formula, space group, system, theory, calculated minimum direct band gap [eV]
ordered Na0.25Li0.5K0.25I, I-42m, -, DD-RSH-CAM, 6.511
Al2 As1 Ga1 P2, P3m1, under 0.5 GPa, evGW@r2SCAN, 2.948